Computed values

LaPS (Pnma) by PBE0 -> calculated band gap 1.33 eV